formula & space group & system & functional & remark & result \\
\hline
am-Al₂O₃ with a surface F concentration of 7.2 at./nm² & - & surface Al atom (bonded to F and 3 O, and to 2 F of the adsorbate; 3.4 Å below the adsorbate-free surface's top heavy atom) beside intact adsorbed SiF4, surface coverage 0.90 nm⁻² & r²SCAN on r²SCAN+rVV10 geometries & one small patch, and a learned potential made the glass; the surface is metastable, as it has a lower form; at best metastable, as a reacted form is lower; a bond of the surface opens & ground-state Bader charge of Al 2.53 e; QTAIM charge of Al in the presence of the core hole, including the hole's charge 3.04 e \\
wurtzite AlN & P63mc & Si on Al's site next to a vacancy of N, charge 0, atom: Al with 3 N at 1.89 to 1.93 Å, 1.8 Å from the defect & r2SCAN & the vacancy's electrons may be shared out unevenly & ground-state Bader charge of Al 1.68 e; Δq_Bader(Al) relative to the pristine bulk -0.72 e \\
bare, unpassivated (110) RuAl & - & surface Al atom (bonded to 6 Ru and 2 Al, and to 2 F of the adsorbate; 0.2 Å above the adsorbate-free surface's top heavy atom) beside reacted SF6 (split into F3S (on Ru), 2 × F (on Al and Ru) and F (on Al)), surface coverage 1.00 nm⁻² & r²SCAN on r²SCAN+rVV10 geometries & other products may be lower & ground-state Bader charge of Al 2.11 e; QTAIM charge of Al in the presence of the core hole, including the hole's charge 1.21 e \\
α-quartz SiO₂ & - & Ge-Al pair (Ge_{Si}–Al_{Si}), charge -1, atom: Al with 4 O at 1.73 to 1.74 Å, part of the defect & r2SCAN & - & ground-state Bader charge of Al 2.50 e \\